DFT results

[r2SCAN+rVV10] hexagonal Pd2Si(10-10) on orthorhombic TcP3(100) (remark: this method failed a lab check: work of separation): work of separation = 2.17 J/m²
[r2SCAN+rVV10] hexagonal Hf(10-11) on layered LiNbO2(0001): shortest distance across = 2.93 Å, interface dipole = 2.38 eV
[r2SCAN+rVV10] cubic SrPd2(110) on cubic La2Hf2O7(110) (remark: this method failed a lab check: work of separation): work of separation = 1.08 J/m²
[r2SCAN meta-GGA] Ca3Mo on amorphous HfO2 (remark: a learned potential made the glass; this method failed a lab check: effective work function on HfO₂): effective work function = 3.280 eV
[r2SCAN+rVV10] Zr(0001)/Mo5Si3(101): spacing = 1.91 Å
[r2SCAN+rVV10] Na(110) on Sr-ended SrZrO3(101) (orthorhombic perovskite structure) (remark: this method failed a lab check: a work of adhesion's change between two substrates): work of separation = 0.60 J/m², work of adhesion (at most twice the metal's surface energy) = 0.53 J/m², contact angle = 0 degrees
[r2SCAN meta-GGA] Ga0.9Y0.1O0.91N0.39/1L WSe2 (remark: a learned potential made the glass; this method failed its lab check): insulator density = 5.179 g/cm³, insulator's optical permittivity = 4.160
[r2SCAN+rVV10] bcc Nb(100) on cubic Nb3Al2C(100): work of separation = 4.58 J/m², shortest distance across = 2.08 Å, contact potential = -0.41 eV
[r2SCAN+rVV10] cubic ScAl3(110) on tetragonal CuGaTe2(110): shortest distance across = 2.43 Å, interface dipole = -0.87 eV
[r2SCAN+rVV10] RuAl(110)/SrHfO3(001) (remark: this method failed a lab check: a work of adhesion's change between two substrates): work of separation = 1.47 J/m², work of adhesion (at most twice the metal's surface energy) = 1.47 J/m², contact angle = 117 degrees
[r2SCAN with HSE06 band edges] film of crystalline HfMoC2 on Al2O3 (remark: a learned potential made the glass; doubtful): hole barrier = 4.367 eV
[r2SCAN+rVV10] Mo(110)/corundum-structured Al2O3(0001) (remark: this method failed a lab check: a work of adhesion's change between two substrates): work of separation = 1.42 J/m², work of adhesion (at most twice the metal's surface energy) = 1.42 J/m², contact angle = 125 degrees
[r2SCAN+rVV10] Sc(0001)/Ni2Si(100): spacing = 1.54 Å
[r2SCAN meta-GGA] Ni3B contact on Cd2SeTe(001): interface energy = 1.64 J/m²
[r2SCAN meta-GGA] Re3Mn on amorphous ZrO2 (remark: a learned potential made the glass; this method failed a lab check: effective work function on HfO₂): effective work function = 4.189 eV
[r2SCAN+rVV10] Zr(0001)/HfC(110): spacing = 2.02 Å
[HSE06 + spin-orbit coupling] In0.6875Al0.3125As0.75P0.25/In0.375Al0.3125Ga0.3125As on InP(001): electron barrier from the first layer into the second = -0.024 eV, hole barrier from the first layer into the second = -0.085 eV, calculated first layer's gap = 1.236 eV, calculated second layer's gap = 1.127 eV
[r2SCAN+rVV10 with HSE06 band edges] Fm-3m TiC(100) on Pnma Mg2SiO4(100) (remark: this method failed a lab check: a barrier's change between two metals on one substrate): electron barrier = 3.60 eV, hole barrier = 3.18 eV
[HSE06 hybrid DFT] NiSi0.5Ge0.5(10-1) contact on Si0.5Ge0.5(111) with N at the Ge or Si site of the interface, 1.88×10¹⁴ per cm² (remark: another sort of site lies lower; a nearly equal site gives another shift; a coarse k-mesh; an idealized interface; the same calculation in r2SCAN failed its lab check): shift of the electron barrier (doped less clean) = -0.07 eV
[r2SCAN+rVV10] P63/mmc V2AlC(0001) on P21/c As2Se3(010): shortest distance across = 2.33 Å, interface dipole = -0.24 eV
[r2SCAN meta-GGA] film of crystalline Pt3V on HfSiO4, with 4.5 interfacial O atoms per nm² (remark: a learned potential made the glass): work function of the parted electrode = 5.895 eV, unrelaxed work of separation = 1.752 J/m²
[HSE06 + spin-orbit coupling] InP1−xSbx (x = 0.5625)–In0.1875Ga0.8125As0.375Sb0.625 heterointerface, coherently strained to (001)-oriented GaSb: electron barrier from the first layer into the second = -0.018 eV, hole barrier from the first layer into the second = -0.085 eV, calculated first layer's gap = 0.376 eV, calculated second layer's gap = 0.272 eV
[r2SCAN+rVV10] P-3m1 MgO2H2(0001) on P41212 MgAs4(100): work of separation = 0.44 J/m², shortest distance across = 2.13 Å, interface dipole = -2.94 eV
[a dielectric-dependent hybrid + spin-orbit coupling] LaScO3–LaScxIn1−xO3 (x = 0.25) heterointerface, coherently strained to (001)-oriented LaSc0.25In0.75O3 (remark: this method failed a lab check: barrier for electrons): electron barrier from the first layer into the second = -0.559 eV
[r2SCAN meta-GGA] Bi substituting for Si at the TiSi(111)/Si(001) interface, 1.12×10¹⁴ per cm² (remark: the reference site may not be converged; a lone dopant may differ; an idealized interface; this method failed its lab check): segregation energy (from the interior of TiSi) = -2.74 eV, partition energy (inside TiSi less inside Si) = 1.46 eV
[r2SCAN with HSE06 band edges] Ti3AlC2 contact on diamond(110) (remark: this method failed its lab check): electron barrier = 4.50 eV, hole barrier = 0.80 eV
[r2SCAN with HSE06 band edges] Ta3Au on AlN(10-10) (remark: this method failed its lab check): electron barrier = 2.75 eV, hole barrier = 2.85 eV
[r2SCAN+rVV10] I-42d AgInSe2(110) on I-42d AgGaTe2(110): work of separation = 0.87 J/m², shortest distance across = 2.43 Å, interface dipole = 0.20 eV
[r2SCAN with HSE06 band edges] film of Pt3Zn on SiO2 (remark: a learned potential made the glass; doubtful): hole barrier = 4.537 eV
[r2SCAN+rVV10 with HSE06 band edges] hexagonal BaAgSb(10-12) grown on monoclinic Y2SiO5(20-1): valence offset (film less substrate) = 4.98 eV, conduction offset (film less substrate) = -1.22 eV
[r2SCAN meta-GGA] Nb5Si3 contact on In2AsP(001): interface energy = 0.58 J/m²
[r2SCAN+rVV10 with HSE06 band edges] I-42d ZnSiAs2(100) on Pna21 ZnGeN2(010): valence offset (film less substrate) = 2.00 eV, conduction offset (film less substrate) = 0.43 eV